| Formula | Case | Method | Mean length of its Ta-Ta bonds to the surface (before the kick) [Å] | Bader charge of the kicked Ta (before the kick) [e] | Mean Bader charge of the Ta bonded to it (before the kick) [e] |
|---|---|---|---|---|---|
| clean Ta(100) surface | recoil ejection of Ta from the surface, outward normal recoil of the highest atom, an Ta with 9 Ta-Ta surface bonds, cell area 0.87 nm², 0 K | r²SCAN | 3.03 | -0.14 | -0.04 |